DFT results

Tb₂Mg₃Ni₂ in Cmmm was studied in DFT-r2SCAN, where its nearest neighbours (Ni–Ni) equals 2.50 Å, its nearest neighbours (Tb–Ni) equals 2.77 Å, its nearest neighbours (Mg–Ni) equals 2.84 Å and its nearest neighbours (Mg–Mg) equals 3.16 Å.
AuTlSb in Pna2₁ was studied in r²SCAN+rVV10, where its nearest neighbours (Au–Sb) equals 2.71 Å and its nearest neighbours (Au–Tl) equals 2.89 Å.
ordered Hg₀.₇₅Zn₀.₂₅Te in I4̄2m was studied in r²SCAN+rVV10, where its nearest neighbours (Zn–Te) equals 2.64 Å and its nearest neighbours (Hg–Te) equals 2.82 Å.
Within DFT-r2SCAN, Ru₂GaP in P4/mmm is found to have a nearest neighbours (Ru–P) of 2.50 Å and a nearest neighbours (Ru–Ga) of 2.62 Å.
Ag₃CrO₄Cl in P4/nmm was studied in DFT-r2SCAN, where its nearest neighbours (Cr–O) equals 1.66 Å, its nearest neighbours (Ag–O) equals 2.38 Å and its nearest neighbours (Ag–Cl) equals 2.52 Å.
Pd₇InBi₂As₂ in C2/m was studied in DFT-r2SCAN, where its nearest neighbours (Pd–As) equals 2.46 Å, its nearest neighbours (Pd–Bi) equals 2.83 Å and its nearest neighbours (Pd–In) equals 2.84 Å.
Within DFT-r2SCAN, PrGdAg₂O₄ in P3̄m1 is found to have a nearest neighbours (Ag–O) of 2.05 Å, a nearest neighbours (Gd–O) of 2.35 Å and a nearest neighbours (Pr–O) of 2.39 Å.
Ta2ZnAl3 in P63/mmc was studied in DFT-r2SCAN, where its nearest neighbours (Al–Al) equals 2.48 Å, its nearest neighbours (Zn–Al) equals 2.52 Å and its nearest neighbours (Ta–Al) equals 2.92 Å.